When an H atom (neighbours Zn at 1.63 Å (which has 3 O), Ga at 1.73 Å (3 O); nearest O at 2.47 and 2.71 Å; H at 2.26 Å) at an O vacancy holding two H (charge 0; as two H on metals; the missing O was bonded to 2 Ga and 1 Zn; nearest metals Ga at 1.7 Å, Ga at 1.9 Å, Zn at 2.0 Å, Zn at 3.8 Å and In at 3.9 Å) in am-InGaZnO4 is calculated with r2SCAN meta-GGA (remark: such values missed their lab check, which had only other elements; a learned potential made the glass), the C_Q(²H) is 0.077 MHz and the electric field gradient asymmetry parameter is 0.23.